Task: estimate the DFT (r2SCAN) result for SrRh$_2$Zn$_2$B (#123).
Answer: single-crystal elastic constant C11 278 GPa, single-crystal elastic constant C12 71.9 GPa, single-crystal elastic constant C13 45.1 GPa, single-crystal elastic constant C33 156 GPa, single-crystal elastic constant C44 50.8 GPa and single-crystal elastic constant C66 70.1 GPa

Task: estimate the r2SCAN+U+rVV10 result for KV$_2$Br$_6$ (#12).
Answer: single-crystal elastic constant C46 -5.2 GPa

Q: What does DFT (r2SCAN) give for La$_3$InO$_3$ (#12)?
A: The single-crystal elastic constant C44 is 34.3 GPa, the single-crystal elastic constant C55 is 37.0 GPa, the single-crystal elastic constant C66 is 38.9 GPa, the single-crystal elastic constant C15 is 5.7 GPa, the single-crystal elastic constant C25 is -6.2 GPa and the single-crystal elastic constant C35 is -3.9 GPa.

Q: What does r2SCAN+U give for Mn(HSO4)2 (P21/c)?
A: The single-crystal elastic constant C46 is 1.1 GPa.

Task: estimate the DFT (r2SCAN) result for ordered SrMg$_{0.8}$Zn$_{0.2}$ (#123).
Answer: single-crystal elastic constant C11 32.7 GPa, single-crystal elastic constant C12 15.0 GPa, single-crystal elastic constant C13 17.6 GPa, single-crystal elastic constant C33 29.8 GPa, single-crystal elastic constant C44 21.8 GPa and single-crystal elastic constant C66 18.2 GPa

Q: What does DFT (r2SCAN) give for Rb$_2$USi$_4$O$_{12}$ (#2)?
A: The single-crystal elastic constant C11 is 77.1 GPa, the single-crystal elastic constant C12 is 25.1 GPa, the single-crystal elastic constant C13 is 25.4 GPa, the single-crystal elastic constant C22 is 44.5 GPa, the single-crystal elastic constant C23 is 20.8 GPa and the single-crystal elastic constant C33 is 103 GPa.

Task: estimate the DFT (r2SCAN) result for CsMgAsO4 (R-3).
Answer: single-crystal elastic constant C11 121 GPa, single-crystal elastic constant C12 45.9 GPa, single-crystal elastic constant C13 20.2 GPa, single-crystal elastic constant C33 62.6 GPa, single-crystal elastic constant C44 16.0 GPa and single-crystal elastic constant C14 1.9 GPa

Task: estimate the r2SCAN+rVV10 result for C16H13N3 (P-1).
Answer: single-crystal elastic constant C24 -0.7 GPa, single-crystal elastic constant C25 -0.6 GPa, single-crystal elastic constant C26 -3.5 GPa, single-crystal elastic constant C34 -3.6 GPa, single-crystal elastic constant C35 -7.5 GPa and single-crystal elastic constant C36 0.1 GPa

Task: estimate the r2SCAN+rVV10 result for GaAlSb2 (P-4m2).
Answer: single-crystal elastic constant C11 107 GPa, single-crystal elastic constant C12 21.8 GPa, single-crystal elastic constant C13 41.1 GPa, single-crystal elastic constant C33 87.8 GPa, single-crystal elastic constant C44 42.3 GPa and single-crystal elastic constant C66 23.4 GPa

Task: estimate the DFT (r2SCAN) result for TaRu4Ga3 (I4/mmm).
Answer: single-crystal elastic constant C11 408 GPa, single-crystal elastic constant C12 153 GPa, single-crystal elastic constant C13 169 GPa, single-crystal elastic constant C33 399 GPa, single-crystal elastic constant C44 121 GPa and single-crystal elastic constant C66 112 GPa

Q: What does DFT (r2SCAN) give for CaYCu$_2$ (#38)?
A: The single-crystal elastic constant C11 is 75.6 GPa, the single-crystal elastic constant C12 is 50.3 GPa, the single-crystal elastic constant C13 is 52.3 GPa, the single-crystal elastic constant C22 is 65.0 GPa, the single-crystal elastic constant C23 is 40.0 GPa and the single-crystal elastic constant C33 is 55.5 GPa.

Q: What does r2SCAN+rVV10 give for C$_{12}$H$_{13}$N$_3$O$_4$ (#9)?
A: The single-crystal elastic constant C46 is -1.3 GPa.

Task: estimate the DFT (r2SCAN) result for YRhC$_2$ (#38).
Answer: single-crystal elastic constant C44 108 GPa, single-crystal elastic constant C55 55.8 GPa and single-crystal elastic constant C66 67.4 GPa

Task: estimate the r2SCAN+rVV10 result for NH4C2HO4 (P21/c).
Answer: single-crystal elastic constant C11 38.2 GPa, single-crystal elastic constant C12 24.5 GPa, single-crystal elastic constant C13 29.0 GPa, single-crystal elastic constant C22 56.6 GPa, single-crystal elastic constant C23 19.6 GPa and single-crystal elastic constant C33 33.7 GPa

Task: estimate the DFT (r2SCAN) result for EuIrSn$_2$ (#63).
Answer: single-crystal elastic constant C44 39.0 GPa, single-crystal elastic constant C55 76.0 GPa and single-crystal elastic constant C66 38.3 GPa

Q: What does r2SCAN+U give for Li$_6$FeCl$_8$ (#139)?
A: The single-crystal elastic constant C11 is 59.9 GPa, the single-crystal elastic constant C12 is 13.1 GPa, the single-crystal elastic constant C13 is 19.8 GPa, the single-crystal elastic constant C33 is 51.5 GPa, the single-crystal elastic constant C44 is 22.8 GPa and the single-crystal elastic constant C66 is 1.3 GPa.

Q: What does DFT (r2SCAN) give for Ge$_5$Se$_6$ (#12)?
A: The single-crystal elastic constant C44 is 29.8 GPa, the single-crystal elastic constant C55 is 25.4 GPa, the single-crystal elastic constant C66 is 17.9 GPa, the single-crystal elastic constant C15 is -12.4 GPa, the single-crystal elastic constant C25 is 2.6 GPa and the single-crystal elastic constant C35 is -8.5 GPa.

Task: estimate the DFT (r2SCAN) result for TaNbO$_2$N$_2$ (#12).
Answer: single-crystal elastic constant C11 335 GPa, single-crystal elastic constant C12 164 GPa, single-crystal elastic constant C13 145 GPa, single-crystal elastic constant C22 399 GPa, single-crystal elastic constant C23 108 GPa and single-crystal elastic constant C33 422 GPa

Task: estimate the r2SCAN+U result for WO(PO$_4$) (#15).
Answer: single-crystal elastic constant C46 -6.9 GPa

Q: What does r2SCAN+rVV10 give for C12H14Cl2 (P21/c)?
A: The single-crystal elastic constant C11 is 19.4 GPa, the single-crystal elastic constant C12 is 3.7 GPa, the single-crystal elastic constant C13 is 8.0 GPa, the single-crystal elastic constant C22 is 27.6 GPa, the single-crystal elastic constant C23 is 13.4 GPa and the single-crystal elastic constant C33 is 21.2 GPa.

Task: estimate the DFT (r2SCAN) result for TiTaCo$_2$ (#123).
Answer: single-crystal elastic constant C11 297 GPa, single-crystal elastic constant C12 123 GPa, single-crystal elastic constant C13 141 GPa, single-crystal elastic constant C33 292 GPa, single-crystal elastic constant C44 89.0 GPa and single-crystal elastic constant C66 83.7 GPa

Task: estimate the DFT (r2SCAN) result for Ba$_7$Cl$_2$F$_{12}$ (#174).
Answer: single-crystal elastic constant C11 93.5 GPa, single-crystal elastic constant C12 45.5 GPa, single-crystal elastic constant C13 39.4 GPa, single-crystal elastic constant C33 89.4 GPa and single-crystal elastic constant C44 24.7 GPa

Task: estimate the DFT (r2SCAN) result for Y$_2$Cu(SO$_4$)$_2$(TeO$_3$)$_2$ (#2).
Answer: single-crystal elastic constant C45 6.4 GPa, single-crystal elastic constant C46 -3.5 GPa and single-crystal elastic constant C56 2.1 GPa

Q: What does DFT (r2SCAN) give for Sc$_4$NiCu$_2$Al (#166)?
A: The single-crystal elastic constant C11 is 150 GPa, the single-crystal elastic constant C12 is 81.3 GPa, the single-crystal elastic constant C13 is 54.2 GPa, the single-crystal elastic constant C33 is 181 GPa, the single-crystal elastic constant C44 is 43.2 GPa and the single-crystal elastic constant C14 is -10.3 GPa.